Computed values

NaNbO3 [R3c, no. 161] | HSE06@PBE | computed VBM–CBM gap: 4.64 eV; vs lab value: NaNbO3 (Pbcm): band gap 3.28 eV (approximate)
(110)-oriented zinc-blende HgSe surface [F-43m, no. 216], 19.9 Å film | r2SCAN | computed E_g (direct): 0.156 eV; vs lab value: bulk HgSe (F-43m): band gap 0.0 eV (zero-gap material)
rock-salt ZrN, H on the N site, 1 in 16 | PBE | average DOS within approximately ±0.4 eV of the Fermi level: 0.327 states/eV per atom
LaScAs2O8 [I-4m2, no. 119] | PBE | E_f: -2.25 eV atom⁻¹
HfZr3 [P-6m2] | PBE | computed VBM–CBM gap: 0.00 eV
ZrTa2C3 [Pmmn, no. 59] | LAK (remark: doubtful) | average DOS within approximately ±0.4 eV of the Fermi level: 0.257 states/eV per atom
ordered WS0.5Se1.5 [P3m1, no. 156], neutral S self-interstitial, 24-atom cell | optB88-vdW | computed widest band gap in the vicinity of the Fermi level: 0.498 eV | computed occupied-unoccupied gap: 0.498 eV
Ta2NbN3 [P-6, no. 174] | rev-vdW-DF2 | computed VBM–CBM gap: 0.00 eV
rock-salt PbSe | SCAN | computed VBM–CBM gap: 0.67 eV; vs lab value: band gap 0.26 eV (rocksalt, direct)
ZnSiCS, (11-20) film, about 8 Å thick (on the ordered crystal's own axes), with Se for the outermost S | HSE06@PBE | E_vac − E_VBM: 5.27 eV
YPb2TaO6 [Amm2, no. 38] | PBE | cell volume per atom: 16.2 A^3/atom
Ga3Al2As2Sb3 [Cm] | LDA (remark: doubtful: the gap is so narrow that the bands may be inverted) | hole effective mass m_h* harmonically averaged over directions: 0.067 mₑ
Si5C3 [P-43m, no. 215] | rSCAN | computed occupied-unoccupied gap: 0.000 eV
ThCr2Si2-type BaPd2As2 [I4/mmm, no. 139] | PW91 | average DOS within approximately ±0.2 eV of the Fermi level: 0.447 states/eV per atom
SrRuO3 [Imma, no. 74], F on the O site (5-fold site), 1 in 18 | r2SCAN+D3(BJ)-ATM (remark: doubtful: it includes the strain energy of another functional's geometry) | substitutional energy: -0.70 eV
CoFe [P21/m], (010) surface, 7.9 Å film | AM05 | average DOS within approximately ±0.2 eV of the Fermi level: 1.014 states/eV per atom | near-E_F spin polarization: -68.35 % | largest on-site spin moment: 2.769 μB
(010)-oriented ordered Al0.5Ga0.5As surface [Cm, no. 8], 9.9 Å film | rSCAN (remark: doubtful: it includes the strain energy of another functional's geometry) | surface energy γ: 0.70 J m⁻²
Cs2AgYF6 [Fm-3m, no. 225], neutral vacant Y site, 40-atom cell, from the pure elements | MS2 (remark: doubtful: it includes the strain energy of another functional's geometry) | formation energy E_f: 10.80 eV
TiAl3-type VPt3 | r2SCAN | average DOS within approximately ±0.2 eV of the Fermi level: 0.748 states/eV per atom | mean magnitude of the group velocity on the Fermi surface: 3.980 10⁵ m/s | near-E_F spin polarization: 41.97 % | largest on-site spin moment: 1.230 μB; vs lab value: VPt3 (phase not stated): ordered moment 1 μB (for V, 1.7 K, atomically ordered)
InBiSb2Te6, sheet | PBE (remark: doubtful) | conduction band minimum below the vacuum level: 4.74 eV
(100)-oriented LiSbTe2 surface [P-42_1m, no. 113], 3.7 Å film | rev-vdW-DF2 | workfunction: 5.05 eV
MnCo [P-6m2], (11-20) surface, 8.5 Å film | PBEsol (remark: doubtful) | surface energy γ: 3.84 J m⁻²
rhombohedral Bi2Se3, sheet, 1 layer | r2SCAN+D3(BJ) | E_vac − E_VBM: 6.20 eV
InGa2P2Sb [P3m1, no. 156] | PBEsol | E_f: -0.13 eV atom⁻¹
Tl2SbBi [P4/mmm, no. 123] | PBEsol | average DOS within approximately ±0.4 eV of the Fermi level: 0.529 states/eV per atom
W2MoS5Se, P on the S site (site 4 of 5) in a sheet, 1 in 15 | WC (remark: doubtful: the moment doesn't fit the electron count, so bands are partly filled on this k-mesh) | total spin moment m_s of the cell: 0.776 μB | largest on-site spin moment: 0.156 μB
(110)-oriented β-SiC surface, 15.5 Å film, hydrogen-capped | r2SCAN (remark: doubtful: it includes the strain energy of another functional's geometry) | excess energy per unit surface area vs. the bulk and free H2 molecules: -0.044 J m⁻²
W2NbMoGe2Si6 [Pm, no. 6] | PBEsol | ρ_calc: 8.595 g/cm3 | average distance from each atom to its closest neighbor: 2.619 Å | unit-cell edge length a: 6.490 Å | cell length b: 3.236 Å | c: 8.006 Å | β (conventional cell): 90.01 deg
NaCu2 [Fd-3m, no. 227], neutral vacant Na site, 48-atom cell | r2SCAN | average DOS within approximately ±0.4 eV of the Fermi level: 0.262 states/eV per atom
H3OCl, S on the O site in a sheet, 1 in 4 | HSE06 (remark: doubtful) | E_vac − E_VBM: 8.71 eV
CsLuS2 [P63/mmc], neutral Lu vacancy, 32-atom cell, from the pure elements | PBE (remark: doubtful: it includes the strain energy of another functional's geometry) | formation energy E_f: 9.39 eV
Ga2AlAs2Sb [Imm2], (010) surface, 8.3 Å film | LAK | E_vac − E_VBM: 4.98 eV